DFT results

compound, space group, system, functional, atomic volume [A^3/atom]
CoPdNi2Si8, "Cm, No. 8", -0.8% isotropic strain within the (001) plane, MACE-MPA-0 (machine-learned potential), 13.9